DFT results

Q: What does ωB97M-V/SMD//B3LYP-D4 with no outer waters give for aqueous [Co(C2O4)2(H2O)2]²⁻ (octahedral, quartet, ligand bound by 4 carboxyl O; ligand, in any protonation state: oxalate)?
A: The E$_{HOMO}$ is -9.036 eV, the E$_{LUMO}$ (possibly a diffuse state) is 0.801 eV, the ΔE$_{solv}$ (continuum model) is -878.8 kJ mol⁻¹ and the dipole moment about the center of mass is 19.03 D.

Task: estimate the ωB97M-V/SMD//B3LYP-D4 with no outer waters result for the aqueous species SiO(OH)$_{3}$⁻ (tetrahedral, singlet).
Answer: E$_{HOMO}$ -9.656 eV, E$_{LUMO}$ (possibly a diffuse state) 0.748 eV, ΔE$_{solv}$ (continuum model) -329.1 kJ mol⁻¹ and dipole moment about the center of mass 3.57 D

Q: What does ωB97M-V/SMD//B3LYP-D4 with no outer waters give for [Si(C$_{2}$H$_{3}$O$_{2}$)(OH)$_{3}$] in water (tetrahedral, singlet, ligand bound by 1 carboxyl O; ligand, in any protonation state: acetate)?
A: The E$_{HOMO}$ is -10.898 eV, the E$_{LUMO}$ (possibly a diffuse state) is 0.650 eV, the ΔE$_{solv}$ (continuum model) is -56.7 kJ mol⁻¹ and the dipole moment is 0.97 D.

Q: What does ωB97M-V/SMD//B3LYP-D4 with no outer waters give for aqueous [Mg(C2H4NO2)(H2O)4]⁺ (octahedral, singlet, ligand bound by 1 amine N and 1 carboxyl O; ligand, in any protonation state: glycinate)?
A: The E$_{HOMO}$ is -9.960 eV, the E$_{LUMO}$ (possibly a diffuse state) is 0.453 eV, the ΔE$_{solv}$ (continuum model) is -435.7 kJ mol⁻¹ and the dipole moment about the center of mass is 21.77 D.

Task: estimate the ωB97M-V/SMD//B3LYP-D4 with no outer waters result for the aqueous species WO$_{2}$F$_{2}$(OH)(H$_{2}$O)⁻ (distorted octahedral, singlet).
Answer: E$_{HOMO}$ -10.572 eV, E$_{LUMO}$ (possibly a diffuse state) 0.867 eV, ΔE$_{solv}$ (continuum model) -302.1 kJ mol⁻¹ and dipole moment about the center of mass 7.74 D

Task: estimate the ωB97M-V/SMD//B3LYP-D4 with no outer waters result for [Fe(C$_{4}$H$_{4}$O$_{6}$)(H$_{2}$O)$_{3}$] in water (octahedral, quintet, ligand bound by 1 alcohol OH and 2 carboxyl O, protonated at alcohol O and coordinated alcohol O; ligand, in any protonation state: L-tartrate).
Answer: E$_{HOMO}$ -8.512 eV, E$_{LUMO}$ (possibly a diffuse state) 0.556 eV, ΔE$_{solv}$ (continuum model) -279.0 kJ mol⁻¹ and dipole moment 23.54 D

Task: estimate the ωB97M-V/SMD//B3LYP-D4 with no outer waters result for [Ga(C$_{3}$H$_{4}$N$_{2}$)$_{2}$(H$_{2}$O)$_{4}$]³⁺ in aqueous solution (octahedral, singlet, ligand bound by 2 ring N, protonated at ring N ×2; ligand, in any protonation state: imidazole).
Answer: E$_{HOMO}$ -9.687 eV, E$_{LUMO}$ (possibly a diffuse state) 0.360 eV, ΔE$_{solv}$ (continuum model) -1628.9 kJ mol⁻¹ and dipole moment about the center of mass 3.16 D

Task: estimate the ωB97M-V/SMD//B3LYP-D4 with no outer waters result for [VO(H$_{3}$SiO$_{4}$)(OH)(H$_{2}$O)$_{3}$]+ in aqueous media (distorted octahedral, singlet, ligand bound by 1 O, protonated at O ×3; ligand, in any protonation state: silicate).
Answer: E$_{HOMO}$ -11.539 eV, E$_{LUMO}$ (possibly a diffuse state) -1.190 eV, ΔE$_{solv}$ (continuum model) -378.9 kJ mol⁻¹ and dipole moment about the center of mass 15.41 D

Q: What does ωB97M-V/SMD//B3LYP-D4 with no outer waters give for [MoO$_{2}$(OH)(H$_{2}$O)$_{3}$]+ in aqueous media (distorted octahedral, singlet)?
A: The E$_{HOMO}$ is -11.496 eV, the E$_{LUMO}$ (possibly a diffuse state) is -0.545 eV, the ΔE$_{solv}$ (continuum model) is -426.1 kJ mol⁻¹ and the dipole moment about the center of mass is 16.25 D.

Task: estimate the ωB97M-V/SMD//B3LYP-D4 with no outer waters result for the [Sc(C$_{2}$H$_{5}$NO$_{2}$)(OH)(H$_{2}$O)$_{4}$]2+ cation in aqueous media (pentagonal bipyramidal, singlet, ligand bound by 2 carboxyl O, protonated at amine N; ligand, in any protonation state: glycinate).
Answer: E$_{HOMO}$ -11.045 eV, E$_{LUMO}$ (possibly a diffuse state) 0.383 eV, ΔE$_{solv}$ (continuum model) -892.3 kJ mol⁻¹ and dipole moment about the center of mass 14.50 D

Q: What does ωB97M-V/SMD//B3LYP-D4 with no outer waters give for aqueous [Ti(C6H5O7)(OH)2(H2O)]⁻ (distorted octahedral, singlet, ligand bound by 1 alcohol O and 2 carboxyl O, protonated at carboxyl O; ligand, in any protonation state: citrate)?
A: The E$_{HOMO}$ is -9.914 eV, the E$_{LUMO}$ (possibly a diffuse state) is 0.513 eV, the ΔE$_{solv}$ (continuum model) is -300.2 kJ mol⁻¹ and the dipole moment about the center of mass is 13.45 D.